Simulation summary

crystal & symmetry & system & theory & remark & result \\
\hline
fragmentation of adsorbed SiH2Cl2 into adsorbed SiHCl2 and one hydrogen adatom on the Si-terminated (112) face of tetragonal WSi2 with silicon predeposited at an areal density of 14.5 atoms/nm² & - & cell cross-section 1.24 nm^2 & harmonic transition-state theory on RPBE//rev-vdW-DF2 & the surface itself rearranges; the layer rearranges into a lower form than its reference; the search may have missed a lower arrangement of the layer & log10 of the reactive sticking probability at 300 °C -8.1 \\
wurtzite GaN & - & vacancy–indium complex (V_{Ga}–In_{Ga}), charge -2, spin 1/2, about Cs symmetry, nucleus: N with 4 Ga at 1.94 to 1.97 Å, 2.96 Å from the atom with the most spin, mean of 2 alike & DD-PBE0 on HSE06 geometries & - & ¹⁴N isotropic hyperfine coupling constant 4.99 MHz; ¹⁴N anisotropic hyperfine constant b (A∥ = a + 2b) 2.33 MHz; ¹⁴N quadrupole coupling constant e²qQ/h 0.15 MHz; N↑ − N↓ in the atom's Voronoi cell 0.040 electrons \\
rupture of the Si–Si bond in SiH2F-SiH3 (a cluster representing silicon) by hydrolysis in aqueous medium with H3PO4 as promoter & - & microsolvated by 3 extra waters, 1 mol/L etchant, associative route, not the most favorable path found & r2SCAN-D4/SMD//B3LYP-D4 & this method missed its lab check & Δ‡G at 25 °C (greatest increase from the reactants or any preceding local minimum) 97.4 kJ/mol \\
clean NiSi(010) surface (indexed in Pnma with b as the shortest axis) & - & C atom (bonded to 2 H and 2 C) of intact adsorbed CpH, surface coverage 0.89 nm⁻² & PBEsol ΔSCF on r2SCAN+rVV10 geometries & its lab check passed, but had no case like this; the thin slab distorts; the surface is metastable, as it has a lower form & C 1s BE (vs. EF, one-point calibration to experiment) 284.51 eV \\
the reaction Ru(CH2CHCHCH2)(PhEt)* → Ru(cyclo[C(CHCH3)CHCHCHCHCH])(CH2CHCHCH2)* + H* on Ru(10-11) & - & PhEt: ethylbenzene & harmonic transition-state theory on RPBE//rev-vdW-DF2 & an adsorbate's ring lies on the surface, and has nearly left its metal & log10 of the forward rate constant in s⁻¹ at 200 °C 4.8; log10 of the forward rate constant in s⁻¹ at 300 °C 6.1; log10 of the forward rate constant in s⁻¹ at 400 °C 7.1 \\
TaCl5 on the CH3CH(CH2)CH3-modified Al3Ta(110) slab (aluminum termination, initial CH3CH(CH2)CH3 surface density 3.6 per nm²) & - & cell cross-section 1.4 nm^2 & RPBE//rev-vdW-DF2 & the same calculation in rev-vdW-DF2 missed its lab check on clean surfaces; the layer rearranges into a higher form than its reference, and a lower one may exist & adsorption energy (negative values indicate binding) 2.70 eV; coverage-induced change in adsorption energy from the clean surface (positive if weaker) 3.62 eV \\
amorphous solid Ru50Ti50 & - & prepared by the melt-quenching technique & PBEsol & a learned potential made the glass & mass density 8.33 g/cm^3 \\
AlN(10-10), with one OH on each top Al and one H on each top N & - & Ga atom (bonded to 3 C, and to O of the surface) of intact adsorbed GaMe3, coverage 1.08 per nm² & r2SCAN+rVV10 & the surface is metastable, as it has a lower form & minimum bond distance r_min(Ga–C) 1.97 Å; largest bond length d(Ga–C) 2.00 Å; Ga–O bond length to the surface 2.10 Å; height above the topmost non-hydrogen atom of the adsorbate-free surface 2.0 Å \\
amorphous Si3N4 with 4.3 NH2 and 4.3 NH per nm² & - & band of the symmetric Si-C stretch of CH3 bonded to Si (one mode per cell) at the reacting site after the step N-H* + SiMe3(NMe2) → N-SiMe3* + HNMe2, 1.2 nm² cell & PBEsol & not checked against measurements; one small patch, and a learned potential made the glass; the product may have lower forms; less sure, as it couples to atoms that were held; rough, from few k-points & infrared intensity per cell, sum of the two in-plane polarizations 0.5 km/mol \\
amorphous InGaZnO_x (In/Ga/Zn molar ratio 2/1/3) & - & O atom (bonded to 2 In and 2 Zn; to 1 In and 3 Zn without the defect; 2.90 Å from the defect) at interstitial H (charge -1; as H on metal; nearest metals Zn at 1.5 Å, Zn at 1.8 Å, Zn at 1.9 Å, Zn at 2.9 Å and Zn at 3.4 Å) & LAK on r2SCAN geometries & such values missed their lab check; a learned potential made the glass; usually not the lowest form at this charge; includes a lasting rearrangement of the glass & nuclear quadrupole coupling constant C_Q of ¹⁷O 2.09 MHz \\
dissociation of adsorbed CH3C(O)2CHC(CH3)O into adsorbed acetylacetonate and adsorbed O on Ir(100) & - & acac: acetylacetonate & optB88-vdW//rev-vdW-DF2 & the same calculation in rev-vdW-DF2 missed its lab check & activation barrier relative to the adsorbed reactant 0.10 eV \\
third saddle point along the neutral hydrolysis path of the Si-O bond of Si(OH)3-OSi(OH)2F (cluster model for SiO2) in water & - & 3 further explicit waters, in pure water, associative path; at this point: Si-O breaks and H transfer & ωB97M-V/SMD//B3LYP-D4 & - & Wiberg bond order (WBO) of the silicon–oxygen bond to the leaving group 0.37; q_IAO(central Si) 1.88 e; IAO charge on the leaving O -0.94 e \\
β-Ga2O3 & C2/m & F on O's site next to Zn on Ga's site, in its lowest form at each charge & HSEsol & the supercell may bias an open shell's anisotropy; not checked against measurements & lowest eigenvalue of the elastic dipole tensor in charge state +1, with the Fermi level at the VBM (positive for lattice expansion) 1.4 eV; intermediate principal value of the elastic dipole tensor (positive = expansive) for charge state +1, Fermi level at the VBM 6.7 eV; highest principal component of the elastic dipole tensor, P_max (charge state +1, Fermi level at the valence band maximum, positive for expansion of the host) 7.2 eV \\
rutile TiO2 & P42/mnm & Ru on Ti's site, charge +3, spin 1/2, about Cs symmetry, nucleus: O with 3 Ti at 1.84 to 2.01 Å, 4.6 Å from the atom with the most spin, mean of 4 alike & DD-PBE0 on HSE06 geometries & - & isotropic hyperfine parameter a for ¹⁷O -0.95 MHz; axial component of the ¹⁷O hyperfine tensor, (A∥ − A_iso)/2 -0.61 MHz; e²qQ/h for ¹⁷O 1.54 MHz; N↑ − N↓ in the atom's Voronoi cell 0.003 electrons \\
tetragonal Hf1 O4 Si1 & I41/amd & iron atom occupying a silicon lattice site (Fe_{Si}) & r2SCAN & - & shortest Fe–O bond length, q = -1 1.82 Å; magnitude of the Fe displacement from its lattice site for defect charge -1 0.00 Å; shortest Fe–O bond length, q = -2 1.87 Å; magnitude of the Fe displacement from its lattice site for defect charge -2 0.00 Å; shortest Fe–O bond length, q = -3 1.88 Å; magnitude of the Fe displacement from its lattice site for defect charge -3 0.06 Å \\
Si+Ce co-substituted ZrO2 with the tetragonal P42/nmc structure (cation-site fractions: 3.12% Si, 3.12% Ce) & - & zero stress, one Zr30SiCeO64 special quasirandom structure (SQS) & LDA & the same calculation in r2SCAN+rVV10 missed its lab check & mean static dielectric constant at fixed strain 33.0; lowest principal static κ at fixed strain 27.4; intermediate principal component of the static permittivity tensor (clamped) 35.8; maximum principal static dielectric constant, strain-clamped 35.9 \\
BBr2I + HI → BBrI2 + HBr (gas-phase protonolysis) & - & - & transition-state theory with Eckart tunneling on CCSD(T)//ωB97X-D3(BJ) & the same calculation in ωB97M-V missed its lab check on rates; its basis overbinds saddles with such heavy atoms, so the barrier is probably too low & common logarithm of the high-pressure limiting rate coefficient in cm³ molecule⁻¹ s⁻¹ at 100 °C -25.6; common logarithm of the high-pressure limiting rate coefficient in cm³ molecule⁻¹ s⁻¹ at 200 °C -23.0; common logarithm of the high-pressure limiting rate coefficient in cm³ molecule⁻¹ s⁻¹ at 300 °C -21.2; common logarithm of the high-pressure limiting rate coefficient in cm³ molecule⁻¹ s⁻¹ at 400 °C -20.0 \\
Co(CO)2* → Co(CO)* + CO* on AlCl-precovered (5.5 nm⁻²) Al/Co-terminated CoAl(110) & - & cell cross-section 0.91 nm^2 & rev-vdW-DF2 & this method missed its lab check on clean surfaces' barriers; no saddle, as the path falls straight to the products; the top lies below the separated reactants or products & peak energy of the proposed pathway relative to the adsorbed products at infinite separation 0.30 eV \\
gas-phase dissociative ionization e⁻ + TaCl4(NHMe) → TaCl4⁺ + NHMe + 2 e⁻ & - & - & CCSD(T)//ωB97X-D3(BJ) & not checked against measurements & thermochemical onset at 0 K 10.66 eV \\
amorphous In-Ga oxide (In:Ga = 1:5) & - & O atom (neighbours Ga at 1.77 Å (which has 4 O), Ga at 1.80 Å (4 O); 2.2 Å from the defect) at an O vacancy (charge +2; the missing O was bonded to 1 In and 2 Ga; nearest metals Ga at 2.0 Å, In at 2.4 Å, Ga at 2.5 Å, Ga at 3.4 Å and Ga at 3.7 Å) & r2SCAN with a full core hole & such values missed their lab check; a learned potential made the glass; the structure isn't a minimum in HSE06; includes a lasting rearrangement of the glass & O K-edge XAS onset shift vs. the same atom in the defect-free structure -1.63 eV; change in oxygen K-edge X-ray absorption centroid energy from that of the same atom without the defect -0.56 eV \\
pristine rutile GeO2(110) after adsorption of 0.9 HF/nm² & - & reaction HF(g) → HF(surface, split or whole), 1.07 nm^2 surface supercell & RPBE//r2SCAN+rVV10 & not checked against measurements; sensitive to the slab's thickness & mean reaction energy between zero coverage and this coverage -1.09 eV \\
geminal-silanol-terminated α-quartz SiO2(0001) (9.7 OH nm⁻²) & - & etch step (*O)SiCl3 + HCl(g) → *OH + SiCl4(g) (HCl breaking the last Si-O back bond; once the site has reacted with 1 HCl), supercell cross-section 1.44 nm² & HSE06-D3(BJ)//r2SCAN+rVV10 & - & calculated initial thin-slab band gap including surface states 7.47 eV; position of the slab's highest filled level prior to reaction, with the vacuum level set to zero -8.95 eV; LUMO level of the slab before the etch step (E_vac = 0) -1.47 eV; calculated energy gap Eg of the thin slab with its surface states at the transition state 6.07 eV; calculated thin-slab band gap including surface states after the reaction step and removal of any gaseous product 7.42 eV; E_HOMO of the reacted slab (E_vac = 0, any gas product removed) -9.06 eV \\
ferroelectric orthorhombic HfO2 & - & scandium–carbon complex (Sc_{Hf}–C_{O}), charge +3, at a 3-fold site of O, C1 symmetry, local vibrational mode: the 3rd highest of 3 & HSE06 at r2SCAN's lattice & its lab check passed, but had no case like this; may lie within the host's longitudinal optical band & harmonic vibrational wavenumber 843 cm⁻¹ \\
substitutional N on an O site with added H near the amorphous SiO2/amorphous InGaZnO4 interface & - & within non-crystalline InGaZnO4, 1.1 Å from interface no. 2 & HISS & one site in one model; the defect moves or rebonds away from this site; an unsure charge correction; the passivant doesn't stay bonded at the defect; includes a wider rearrangement of the stack; not checked against measurements & passivation reaction energy at the midgap Fermi level of amorphous InGaZnO4, chemical potential set by H2 molecules (negative if exothermic) -0.97 eV \\